DFT results

Crystal, Symmetry, Method, Mean bond length between the Ru site and its 14 nearest neighbours [angstrom]
Fe5Ru, C2/m, r2SCAN, 2.685